formula, system, functional, remark, IR intensity per cell with the field normal to the surface [km/mol]
Si(100)-2×1 saturated with one NH2 and one H per dimer (NH2 groups aligned on one side of the row), "band of the symmetric N-H stretch of NH2 bonded to Si (4 modes per cell) at the reacting site before the step N-H* + MoO2Cl2 → N-MoO2Cl* + HCl, computational cell 1.2 nm² in area", PBEsol, not checked against measurements, 16
low-cristobalite SiO2(101) (single-silanol coverage: 4.9 nm⁻²), "band of the O-H stretch of hydrogen-bonded OH bonded to Si (the higher in wavenumber of 2 such; one mode per cell) at the reacting site after the step O-H* + Mo(NtBu)2(NMe2)2 → O-Mo(NtBu)2(NMe2)* + HNMe2, computational cell 1.6 nm² in area", rev-vdW-DF2, not checked against measurements; the product may have lower forms, 16